First-principles data

| compound | functional | remark | log10 of an upper bound on the rate constant in s⁻¹ (300 °C, in 100 Pa of N2) |
|---|---|---|---|
| gas-phase reaction Ni(CH2CHCH2)Cp → Ni + cyclo[CH(CH2CHCH2)CHCHCHCH] | transition-state theory on r²SCAN-D4//PBE0-D3(BJ) with Lindemann falloff | the same calculation in ωB97M-V missed its lab check on main-group rates; the saddle lies below the separated products; a ground state's spin is unsure; the products need a change of spin | -20.3 |
| gas-phase reaction CH3NCNCH3 → CH3NC + CH3N | a collision-limit estimate on PBE0-D3(BJ) with Lindemann falloff | not checked against measurements; the products need a change of spin | -13.2 |
| gas-phase reaction Al(N(CH3)2)2I → Al(N(CH3)2)I + N(CH3)2 | a collision-limit estimate on CCSD(T)//PBE0-D3(BJ) with Lindemann falloff | not checked against measurements | -14.5 |
| the gas-phase reaction MoOF4 → MoF4 + O | a collision-limit estimate on ωB97M-V//PBE0-D3(BJ) with Lindemann falloff | not checked against measurements; unsure, as CCSD(T) disagrees | -31.2 |